DFT results

HSE06 ΔSCF on r²SCAN geometries predicts that Ge_Al-Ga_Al in wurtzite AlN (charge -1, atom: Ga with 4 N at 1.94 to 1.96 Å, part of the defect) (remark: such values missed their lab check, which had only other elements) has a core-level Ga 2p binding-energy shift (relative to Ga on Al's site at charge 0) of -0.34 eV.
r²SCAN+rVV10//rev-vdW-DF2 gives solid Mn(C5H4I)(CO)3 (C5H4I has SMILES Ic1cc[cH-]c1) (molecular crystal, space group P212121, 4 formula units per primitive cell) (remark: the same calculation in rev-vdW-DF2 missed its lab check on differences between like compounds) a static sublimation energy (no vibrations) of 99.8 kJ/mol and a sublimation enthalpy at 298 K of 94.6 kJ/mol.
r²SCAN+rVV10 gives the reaction Nb-O + H2S → Nb-SH + H-O of one molecule with one Nb-O bond in a-Nb2O5 (one representative site, d(Nb–O) = 1.86 Å, ∠Nb–O–Nb = 145°, attacked Nb bound to 6 O, leaving O to 2 Nb) (remark: this method missed its lab check on reaction energies; a learned potential made the glass; other bonds change too; the search is unsure in glasses with a metal; the molecule splits at another bond first) a free energy of reaction (each gas at 1 bar, 25 °C) of 1.08 eV, a free energy of reaction (each gas at 1 bar, 400 °C) of 1.71 eV and a free energy of reaction (each gas at 1 bar, 900 °C) of 2.50 eV.
r²SCAN on r²SCAN+rVV10 geometries gives the reaction Mg-O + HF → Mg-F + H-O of one molecule with one Mg-O bond in a-CaMgSi2O6 (at one 1.91 Å bond picked for a low product, with the attacked Mg bonded to 5 O, and the leaving O to 1 Si, 1 Mg and 1 Ca at angles of 98° and 123° to the bond) (remark: the same calculation in r2SCAN+rVV10 missed its lab check on reaction energies; a learned potential made the glass; other bonds change too; the search is unsure in glasses with a metal; the molecule falls apart with no barrier; the attacked bond doesn't fully break) a reaction energy (from the free gas and the empty glass, negative if favourable) of -1.71 eV.